- cyclo-C(CHC)CCCHCH adsorbed on Ru(0001): rev-vdW-DF2 nearest-neighbour C_ads–Ru_surf distance 2.00 Å, longest C–C bond in the adsorbed species 1.48 Å